* AlB (R-3m): HSE03 density of states N(E) averaged over approximately E$_F$ ± 0.2 eV 0.182 states/eV per atom, average electron speed at the Fermi level 13.87 10⁵ m/s